Simulation summary

| Crystal | Case | Theory | Remark | Result |
|---|---|---|---|---|
| adsorbate-free β-Si3N4(0001) | Si atom (in Cl4Si2; bonded to Cl and Si, and to 3 N of the surface) of reacted Si2Cl6 (split into Cl4Si2 (on N and Si) and 2 × Cl (on Si)), coverage 0.67 per nm² | HSE06 ΔSCF on r2SCAN+rVV10 geometries | its lab check passed, but had no case like this; the surface is metastable, as it has a lower form; other products may be lower | core-level Si 2p3/2 binding energy (from the vacuum level of the adsorbate-free surface, calibrated to one measured line) 108.56 eV; core-level Si 2p3/2 binding-energy shift (relative to the substrate's own line) 1.74 eV |
| adsorbate-free wurtzite-type ZnO(10-10) | Si atom (in SiH3; bonded to 3 H, and to O of the surface) of reacted SiH4 (split into SiH3 (on O) and H (on Zn)), coverage 0.75 per nm² | PBEsol ΔSCF on r2SCAN+rVV10 geometries | its lab check passed, but had no case like this; other products may be lower | core-level Si 2p3/2 binding energy (from the vacuum level of the adsorbate-free surface, calibrated to one measured line) 106.57 eV |
| bare monoclinic HfO2(-111) | Si atom (in C2H6ClSi; bonded to 2 C and Cl, and to O of the surface) of reacted SiMe2Cl2 (split into C2H6ClSi (on Hf and O) and Cl (on Hf)), coverage 0.76 per nm² | HSE06 ΔSCF on r2SCAN+rVV10 geometries | its lab check passed, but had no case like this; other products may be lower | core-level Si 2p3/2 binding energy (from the vacuum level of the adsorbate-free surface, calibrated to one measured line) 107.29 eV |
| H/Si0.5Ge0.5(100)-(2×1) with two H per dimer, one on each atom | surface Si atom (bonded to 2 Si and Ge, and to Al of the adsorbate; level with the adsorbate-free surface's top heavy atom) beside the adsorbed product of the step Si-H* + AlMe2(OiPr) → Si-AlMe(OiPr)* + CH4, coverage 0.82 per nm² | HSE06 ΔSCF on r2SCAN+rVV10 geometries | its lab check passed, but had no case like this; one random arrangement of the alloy; the product may have lower forms | core-level Si 2p3/2 binding energy (from the vacuum level of the adsorbate-free surface, calibrated to one measured line) 103.77 eV; core-level Si 2p3/2 binding-energy shift (relative to the substrate's own line) -0.23 eV |
| Cl-terminated Si(111) (one Cl per top-layer Si atom) | surface Si atom (bonded to 3 Si, and to O of the adsorbate; 2.8 Å below the adsorbate-free surface's top heavy atom) beside reacted H2O2 (split into H2O (with no bond to the surface) and O (on Si)), coverage 0.87 per nm² | HSE06 ΔSCF on r2SCAN+rVV10 geometries | other products may be lower | core-level Si 2p3/2 binding energy (from the vacuum level of the adsorbate-free surface, calibrated to one measured line) 105.66 eV; core-level Si 2p3/2 binding-energy shift (relative to the substrate's own line) 0.44 eV |
| clean CoSi2(111) surface with Si–Co–Si trilayer termination | surface Si atom (bonded to 3 Co and 2 Si, and to Cl of the adsorbate; level with the adsorbate-free surface's top heavy atom) beside reacted SnCl4 (split into Cl2Sn (on Co and Si) and 2 × Cl (on Co and Si)), coverage 0.91 per nm² | r2SCAN ΔSCF on r2SCAN+rVV10 geometries | its lab check passed, but had no case like this; other products may be lower | core-level Si 2p3/2 binding energy (from the Fermi level, calibrated to one measured line) 99.68 eV; core-level Si 2p3/2 binding-energy shift (relative to the substrate's own line) 0.29 eV; initial-state part of the Si 2p3/2 shift (relative to the substrate's own line) 0.34 eV; final-state (screening) part of the Si 2p3/2 shift (relative to the substrate's own line) -0.05 eV |
| bare Pnma-NiSi(010) (shortest cell edge along b) | surface Si atom (bonded to 4 Ni and Si, and to N of the adsorbate; 0.1 Å above the adsorbate-free surface's top heavy atom) beside intact adsorbed SiH2(NHtBu)2, coverage 0.44 per nm² | RPBE ΔSCF on r2SCAN+rVV10 geometries | its lab check passed, but had no case like this; the thin slab distorts; the surface is metastable, as it has a lower form | core-level Si 2p3/2 binding energy (from the Fermi level, calibrated to one measured line) 99.98 eV; core-level Si 2p3/2 binding-energy shift (relative to the substrate's own line) 0.31 eV |
| bare C54-TiSi2(001) | surface Si atom (bonded to Si and 4 Ti, and to Zr of the adsorbate; level with the adsorbate-free surface's top heavy atom; one of 2 alike) beside reacted ZrCp(NMe2)3 (split into C9H17N2Zr (on Si and Ti) and C2H6N (on Ti)), coverage 0.64 per nm² | r2SCAN ΔSCF on r2SCAN+rVV10 geometries | its lab check passed, but had no case like this; the thin slab distorts; the surface is metastable, as it has a lower form; other products may be lower | core-level Si 2p3/2 binding energy (from the Fermi level, calibrated to one measured line) 98.98 eV; core-level Si 2p3/2 binding-energy shift (relative to the substrate's own line) 0.01 eV; initial-state part of the Si 2p3/2 shift (relative to the substrate's own line) 0.12 eV; final-state (screening) part of the Si 2p3/2 shift (relative to the substrate's own line) -0.11 eV |
| bare Pt(111) slab | Si atom (in SiH; bonded to H, and to 3 Pt of the surface) of reacted SiH4 (split into SiH (on Pt) and 3 × H (on Pt)), coverage 0.94 per nm² | PBEsol ΔSCF on r2SCAN+rVV10 geometries | its lab check passed, but had no case like this; other products may be lower | core-level Si 2p3/2 binding energy (from the Fermi level, calibrated to one measured line) 99.78 eV |
| a-InGaZnO4 with OH coverage of 6.9 nm⁻² | Si atom (in Cl2HOSi; bonded to O and 2 Cl, and to O of the surface) of the adsorbed product of the step O-SiCl3* + H2O → O-SiCl2(OH)* + HCl (earlier: SiCl4 binds at O-H and loses Cl as HCl), coverage 0.86 per nm² | r2SCAN ΔSCF on r2SCAN+rVV10 geometries | its lab check passed, but had no case like this; one small patch, and a learned potential made the glass; the surface is metastable, as it has a lower form; the product may have lower forms | core-level Si 2p3/2 binding energy (from the vacuum level of the adsorbate-free surface, calibrated to one measured line) 107.58 eV |
| clean anatase TiO2(101) | Si atom (bonded to 2 N and 2 C) of intact adsorbed SiMe2(NMe2)2, coverage 0.86 per nm² | r2SCAN ΔSCF on r2SCAN+rVV10 geometries | its lab check passed, but had no case like this | core-level Si 2p3/2 binding energy (from the vacuum level of the adsorbate-free surface, calibrated to one measured line) 106.97 eV |
| am-SiO2 with a surface F concentration of 4.1 at./nm² | surface Si atom (bonded to F and 3 O, and to N of the adsorbate; 0.9 Å below the adsorbate-free surface's top heavy atom) beside intact adsorbed NMe3, coverage 0.69 per nm² | PBEsol ΔSCF on r2SCAN+rVV10 geometries | its lab check passed, but had no case like this; one small patch, and a learned potential made the glass; the surface is metastable, as it has a lower form | core-level Si 2p3/2 binding energy (from the vacuum level of the adsorbate-free surface, calibrated to one measured line) 109.33 eV; core-level Si 2p3/2 binding-energy shift (relative to the substrate's own line) 0.08 eV |
| a-Al2O3 with OH coverage of 7.2 nm⁻² | Si atom (in a molecule with no bond to the surface; bonded to 3 H and N) of intact adsorbed SiH3(NiPr2), coverage 0.90 per nm² | PBEsol ΔSCF on r2SCAN+rVV10 geometries | its lab check passed, but had no case like this; one small patch, and a learned potential made the glass; the surface is metastable, as it has a lower form | core-level Si 2p3/2 binding energy (from the vacuum level of the adsorbate-free surface, calibrated to one measured line) 106.07 eV |
| Ru(0001), with a quarter layer of O in hcp hollows (2×2) | Si atom (bonded to 3 O and C) of intact adsorbed (3-aminopropyl)triethoxysilane, coverage 0.57 per nm² | RPBE ΔSCF on r2SCAN+rVV10 geometries | its lab check passed, but had no case like this | core-level Si 2p3/2 binding energy (from the Fermi level, calibrated to one measured line) 102.32 eV |